Q: What does HSE06 give for Nb on Hf's site next to interstitial F in monoclinic HfO2 (space group P21/c) (charge -2, spin 1, about C1 symmetry, nucleus: Nb with 7 O at 2.07 to 2.33 Å, part of the defect and with the most spin) (remark: transition-metal guests' couplings missed their lab check; much of the isotropic part may be the PAW potential's error; the PAW potential put a test molecule's isotropic part far off; the orbital term is left out, and may be large)?
A: The isotropic ⁹³Nb hyperfine coupling a is -236 MHz.

Q: What does DD-PBE0 on HSE06 geometries give for Nb on Mg's site in MgO (space group Fm-3m) (charge 0, spin 3/2, about Oh symmetry, nucleus: Nb with 6 O at 2.21 Å, part of the defect and with the most spin) (remark: transition-metal guests' couplings missed their lab check; much of the isotropic part may be the PAW potential's error; the PAW potential put a test molecule's isotropic part far off; the orbital term is left out, and may be large)?
A: The isotropic ⁹³Nb hyperfine coupling a is -275 MHz.